Computed values

Crystal & Space group & Method & Y 4d projected DOS at the Fermi level (states/eV per Y atom) & Sc 3d projected DOS at the Fermi level (states/eV per Sc atom) & Zr 4d projected DOS at the Fermi level (states/eV per Zr atom) \\
\hline
Sc$_{12}$YZr$_{5}$ & No. 12 & r²SCAN & 0.90 & 0.83 & 1.06 \\